Simulation summary

At the r²SCAN+rVV10 level, the (100) chalcopyrite zinc silicon diarsenide surface shows a surface energy σ of 1.05 J/m^2. According to r2SCAN, the (21-31) Al3Mn surface (space group P-6m2) (remark: perhaps lowered by a distortion) has a surface energy σ of 1.27 J/m^2.